In6PNAs4 [Pmm2, orthorhombic], +1.2% biaxial strain in the (001) plane by DFT (PBEsol) => length of lattice vector a 4.191 Å, lattice constant b 12.71 Å, lattice parameter c 5.728 Å, ρ 5.626 g/cc, average nearest-neighbor distance 2.457 Å, minimum distance from As to its nearest neighbors 2.610 Å
HfTi3O8 [Cm], at 10 GPa by GFN1-xTB (tight binding) (remark: doubtful) => V/N 10.5 Å^3/atom
GaAs by r2SCAN meta-GGA => isotropic Poisson ratio (VRH) 0.238, Vickers hardness (empirical model) 6.947 GPa, polycrystalline P-wave velocity 5.035 km s⁻¹, transverse elastic wave velocity in the polycrystal 2.953 km s⁻¹, Debye characteristic temperature from elastic data 343.9 K [expt.: Poisson's ratio = 0.24, Knoop hardness = 7.5 GPa (sphalerite, single crystal, 25 g load, varies with orientation), longitudinal speed of sound = 5.24 km/s, transverse speed of sound = 3.35 km/s (single crystal, 300 K, piezoelectrically active shear mode), Debye temperature = 344 K (0 K)]
Ba2ZrPbO6 [P4/mmm, tetragonal], +2.4% biaxial strain in the (001) plane by AM05 (remark: doubtful: the gap is so narrow that the bands may be inverted) => average electron effective mass 0.18 m0